Computed values

Formula, Symmetry, Case, Theory, Result
Cs2Pb2Cl3Br3, Amm2, -, DFT (LDA), electron effective mass 0.24 electron masses
GeNiPd, P4/nmm, "(100) surface, 5.4 Å thick film", DFT-PBEsol, work function 4.69 eV